{"formula": "SnSc₂O", "sg": "P6₃/mmc", "xc": "r2SCAN+rVV10", "rigidity modulus [GPa]": 70, "Young modulus [GPa]": 176}
{"formula": "Pa₁₅PrN₁₆", "sg": "Im3̄m", "xc": "PBEsol", "remark": "4f moments left out", "magnetization M [Bohr magnetons per atom]": 0.0}